First-principles data

InGa2As3 (Imm2) by PET-OMAD-S (machine-learned potential) => bulk modulus 59 GPa